Calculations on In on the Sn site (InSn) in SnSi5Ge6 (space group P3m1) (sublattice concentration 1/4) with r2SCAN+rVV10 (remark: doubtful: the moment doesn't fit the electron count, so bands are partly filled on this k-mesh) yield a total spin moment per cell of 0.556 Bohr magnetons and a max. atomic spin moment ms of 0.065 Bohr magnetons.
With LDA, we obtain for Bi on the Zn site (BiZn) (site 3 of 3) in Mg2Zn3Te5 (space group Cm) (sublattice concentration 1/9) (remark: doubtful) a total spin moment per cell of 0.112 Bohr magnetons and a max. atomic spin moment ms of 0.070 Bohr magnetons.
Calculations on vanadium on the Ti site in half-Heusler TiPtSn (sublattice concentration 1/8) with PBEsol yield a total spin moment per cell of 1 Bohr magnetons and a max. atomic spin moment ms of 1.295 Bohr magnetons.
With LDA, we obtain for Cd on the Y site (CdY) (site 1 of 2) in Y3InN4 (space group R-3m) (sublattice concentration 1/12) (remark: doubtful) a total spin moment per cell of 0.001 Bohr magnetons and a max. atomic spin moment ms of 0.000 Bohr magnetons.
Calculations on a neutral Sn vacancy in SnGeO4 (space group P-421m) (24-atom cell) with LDA (remark: doubtful: the moment doesn't fit the electron count, so bands are partly filled on this k-mesh) yield a total spin moment per cell of 3.862 Bohr magnetons and a max. atomic spin moment ms of 0.490 Bohr magnetons.
Calculations on a neutral Li interstitial defect (Li_{i}) in B4NP3 (space group Pmm2) (32-site supercell) with HSE06 (remark: doubtful) yield a total spin moment per cell of 0.000 Bohr magnetons and a max. atomic spin moment ms of 0.000 Bohr magnetons.
Calculations on Hf substituting for La in KLaTi2O6 (space group P4/mmm) (1 in 4) with PBEsol (remark: doubtful) yield a total spin moment per cell of 0.251 Bohr magnetons and a max. atomic spin moment ms of 0.029 Bohr magnetons.
Calculations on a neutral Ga vacancy (VGa) in In2GaN3 (space group Imm2) (30-site supercell) with LDA yield a total spin moment per cell of 2.996 Bohr magnetons and a max. atomic spin moment ms of 0.557 Bohr magnetons.
Calculations on a neutral As vacancy (site 4 of 6) in AlB5As6 (space group Pm) (24-atom cell) with r²SCAN (remark: doubtful: the moment doesn't fit the electron count, so bands are partly filled on this k-mesh) yield a total spin moment per cell of 0.567 Bohr magnetons and a max. atomic spin moment ms of 0.062 Bohr magnetons.
Calculations on a neutral B interstitial defect (B_{i}) in B20 CoSi (space group P2_13) (32-site supercell) with PBE (remark: doubtful) yield a total spin moment per cell of 0.397 Bohr magnetons and a max. atomic spin moment ms of 0.054 Bohr magnetons.
Calculations on Ca substituting for Lu in GdLuO3 (space group P3m1) (16.7% Ca) with LAK yield a total spin moment per cell of 41 Bohr magnetons and a max. atomic spin moment ms of 6.691 Bohr magnetons.
With PBE+D3(BJ), we obtain for Sb substituting for S (next to 3 Ga) in InGaS2 (space group R3m) (7.14% Sb) (remark: doubtful) a total spin moment per cell of 0.481 Bohr magnetons and a max. atomic spin moment ms of 0.089 Bohr magnetons.
With r²SCAN, we obtain for a neutral In vacancy (VIn) (site 1 of 3) in InGaAs2 (space group P3m1) (48-site supercell) (remark: doubtful: the moment doesn't fit the electron count, so bands are partly filled on this k-mesh) a total spin moment per cell of 1.13 Bohr magnetons and a max. atomic spin moment ms of 0.319 Bohr magnetons.
With LDA+U, we obtain for a neutral C vacancy (VC) in calcite-type MnCO3 (40-site supercell) a total spin moment per cell of 2.001 Bohr magnetons and a max. atomic spin moment ms of 4.606 Bohr magnetons.
With LDA, we obtain for a neutral Mg vacancy in MgO (space group Fm-3m) (54-atom cell) (remark: doubtful: the moment doesn't fit the electron count, so bands are partly filled on this k-mesh) a total spin moment per cell of 1.784 Bohr magnetons and a max. atomic spin moment ms of 0.141 Bohr magnetons.